Computed values

gallium(II) selenide, free-standing 2D crystal, +3% in-plane uniaxial strain perpendicular to the shortest lattice vector, other dimensions fixed; r²SCAN+D3(BJ)-ATM (remark: without LO-TO splitting); highest optical phonon frequency at Γ 305 cm-1
Ag2MnGeSe4 (I-42m); PET-OMat-S (machine-learned potential) (remark: not the ground state; without LO-TO splitting); highest optical phonon frequency at Γ 272 cm-1
tin(II) selenide, free-standing 2D crystal; r2SCAN meta-GGA (remark: doubtful: it relaxed to a cell whose proportions differ from the given one's by over 8%; without LO-TO splitting); highest optical phonon frequency at Γ 205 cm-1
In3AlN4 (Cmmm); PET-MAD-S 1.6 (machine-learned potential) (remark: without LO-TO splitting); highest optical phonon frequency at Γ 646 cm-1